First-principles data

Rh4PtGa5 (P4/mmm), neutral C interstitial, 40-atom cell; DFT (r2SCAN); DOS within ~0.4 eV of E$_F$: 0.320 states/eV per atom
MgZn2Sn5O8 (Pmm2); GW (G0W0 from r²SCAN); computed band gap E$_g$: 1.89 eV
ScAl$_2$Si (P4/mmm), substitutional Ga on the Al site, 1 out of 16; DFT-LDA (remark: doubtful: it includes the strain energy of another functional's geometry); substitution energy E$_{sub}$: -0.10 eV
ZrTi3N2 (Amm2); DFT (PBEsol); DOS within ~0.4 eV of E$_F$: 0.534 states/eV per atom